First-principles data

wurtzite BP [P63mc] was studied in r2SCAN+rVV10, where its enthalpy of formation equals -0.48 eV atom⁻¹. Experiment gives BP (phase not stated) a formation enthalpy of -27.6 kcal/mol, or -0.598 eV/atom (298 K, crystalline, fluorine bomb calorimetry).